Compound  System  Theory  Remark  Stable charge across the gap of Si [e]
Si4O5N2/Si(001)  Si dangling bond (backed by three Si, a centre of the Pb family) with added OH near the interface, 0.9 Å into the Si from interface 1  HSE06  one site in one model; shallow levels aren't counted; a lower structure may be missing  0.00
Si dangling bond (backed by two Si and one O) with P in place of the Si near the interface of HfO2/SiO2 on Si(001)  0.5 Å into the Si from interface 4, the lower (001) face of Si against SiO2  HISS  one site in one model; shallow levels aren't counted  0.00